Computed values

compound	symmetry	case	method	remark	result
V3SrO7	No. 59	Nb_V (9-fold site), 1 in 12	EV93	-	net spin moment of the cell 12 μB; largest spin moment on one atom 1.052 μB
chalcopyrite GaAgSe2	-	Ru_Ga, 1 in 10	r2SCAN+D3(BJ)-ATM	-	net spin moment of the cell 1 μB; largest spin moment on one atom 0.712 μB
Co4HfY	No. 216	Lu_Y, 1 in 4	PBEsol	doubtful: two programs disagree under PBEsol	net spin moment of the cell 11.24 μB
chalcopyrite AgAlS2	I-42d	Re substituting for Ag, 1 in 8	WC	-	net spin moment of the cell 2 μB; largest spin moment on one atom 1.352 μB
SrRhO6I	P312	neutral Rh interstitial, 27-atom cell	r2SCAN	-	net spin moment of the cell 1 μB; largest spin moment on one atom 0.095 μB
Cs2NaFeBr6	I4/mmm	Rb substituting for Cs, 1 in 6	PBEsol	not the ground state	net spin moment of the cell 15 μB; largest spin moment on one atom 3.839 μB
β-MoZnO4	-	Rh_Mo, 1 in 4	PBEsol	-	net spin moment of the cell 3 μB; largest spin moment on one atom 1.206 μB
BiSrAsO5	No. 2	N_O (site 5 of 5), 1 in 30	PBEsol	-	net spin moment of the cell 1 μB; largest spin moment on one atom 0.389 μB